## Ti substituting for Ni at the Σ7 (321)[-111] symmetric tilt grain boundary in CsCl-type NiAl, energetically preferred site, 0.92 nm² of boundary area per solute atom
r²SCAN results
distance from the Ti solute to the nearest Ni atom: 2.55 Å
distance from the Ti solute to the nearest Al atom: 2.57 Å
local magnetic moment of the Ti solute from Hirshfeld analysis: 0.00 μ_B
Voronoi polyhedral volume of the Ti solute atom: 14.6 Å^3